compound  symmetry  method  remark  energy of mixing ΔE_mix (reference states: GeBi3O7 and SiBi3O7, both in space group C2221) [meV per atom]
SiGeBi6O14  C2  SevenNet-l3i5 (machine-learned potential)  doubtful: the cell and its end members may not have kept one structure  -1.534